First-principles data

At the HSE06//r2SCAN+rVV10 level, the reaction H(surface) + HF(g) → F(surface) + H2(g) on Si0.5Ge0.5(100)-(2×1) with one H per dimer atom, after F substitution of 0.8 H per nm² (1.23 nm^2 surface supercell) (remark: r2SCAN+rVV10 missed its lab check on metals; one random arrangement of the alloy) shows an avg. reaction energy, zero to current coverage of -0.84 eV. According to r2SCAN+rVV10, the reaction HI(g) → I(surface) + 1/2 H2(g) on initially clean NiAl(110) after adsorption of 8.7 I atoms per nm² (0.92 nm^2 surface supercell) (remark: this method missed its lab check; a rebuilt layer, which a real surface needn't reach) has an avg. reaction energy, zero to current coverage of -1.35 eV.